Calculated properties

## Sr5Te4Se (I4/mmm)
r2SCAN+rVV10 results
effective mass of electrons in the (001) plane: 0.34 m0
electron mass parallel to the c-axis: 0.43 m0